Calculated properties

## Σ5 (210)[001] symmetric tilt GB in CsCl-type NiAl with Mn on Al sites, 2.73 solute atoms per nm²
LDA + Landauer transport results
remark: the same calculation in r2SCAN missed its lab check on pure metals' clean boundaries; what a magnetic solute adds depends strongly on the functional; may not be converged
spin-up resistance-area product: 1.86 fΩ m²
spin-resolved specific resistance (spin down): 1.83 fΩ m²